DFT results

Task: estimate the DFT-HSE06 result for a Ge vacancy near the SiO₂/relaxed Si₀.₂₅Ge₀.₇₅(001) interface (9.0 Å from interface 2 on the Si₀.₂₅Ge₀.₇₅ side, at a site with 3 Ge and 1 Si nearest neighbours) (remark: one site in one model; shallow levels aren't counted; a nearby site is lower; a lower state of another sort isn't counted).
Answer: equilibrium charge state with E_F = E_VBM of Si₀.₂₅Ge₀.₇₅ 0.00 e and lowest-energy charge state with the Fermi level at the Si₀.₂₅Ge₀.₇₅ CBM -2 e